Simulation summary

According to r2SCAN+rVV10, a surface N atom (bonded to H and Si, and to Si of the adsorbate; donating an H bond to N; level with the adsorbate-free surface's top heavy atom) beside the adsorbed product of the step N-H* + N-SiH3* → (N)2SiH2* + H2 (earlier: SiH3(NiPr2) binds at N-H and loses NiPr2 as HNiPr2) on β-Si3N4(0001) with 6.0 NH2 and 6.0 NH per nm² (coverage 0.67 per nm²) (remark: the product may have lower forms) has a N-H bond distance of 1.01 Å, a N-Si bond distance of 1.72 Å, a surface–adsorbate N–Si bond length of 1.74 Å and a H···A contact length of the donated hydrogen bond (A = N) of 2.26 Å.